{"compound": "Ga2In2Mg(100) slab", "space_group": "P4/mbm, no. 127", "system": "10.8 Å film", "method": "DFT (r2SCAN)", "density of states within about 0.2 eV of the Fermi energy [states/eV per atom]": 0.388}
{"compound": "Cu5Ag2(11-20) slab", "space_group": "R-3m, no. 166", "system": "6.7 Å film", "method": "DFT (LDA)", "remark": "doubtful", "density of states within about 0.2 eV of the Fermi energy [states/eV per atom]": 0.332}
{"compound": "TaGeSb", "space_group": "P4/nmm, no. 129", "method": "r2SCAN+SOC", "density of states within about 0.2 eV of the Fermi energy [states/eV per atom]": 0.277}
{"compound": "Zn5ScMg4(110) slab", "space_group": "P4/mmm, no. 123", "system": "6.9 Å film", "method": "AM05", "remark": "doubtful: the cells may differ in a second way, such as a distortion that only some of them made, so their differences needn't come from the stated change", "density of states within about 0.2 eV of the Fermi energy [states/eV per atom]": 0.567}
{"compound": "Cu2P(111) slab", "space_group": "Fm-3m, no. 225", "system": "15.6 Å film", "method": "DFT (LDA)", "density of states within about 0.2 eV of the Fermi energy [states/eV per atom]": 0.440}
{"compound": "Pd5ZrCa4(101) slab", "space_group": "P4/mmm, no. 123", "system": "10.1 Å film", "method": "rev-vdW-DF2", "density of states within about 0.2 eV of the Fermi energy [states/eV per atom]": 0.665}
{"compound": "Sn2InCu(110) slab", "space_group": "P4/mmm, no. 123", "system": "6.8 Å film", "method": "hybrid DFT (HSE06)", "density of states within about 0.2 eV of the Fermi energy [states/eV per atom]": 0.272}
{"compound": "V3Si2(100) slab", "space_group": "P4/mbm, no. 127", "system": "12.6 Å film", "method": "optB86b-vdW", "density of states within about 0.2 eV of the Fermi energy [states/eV per atom]": 0.843}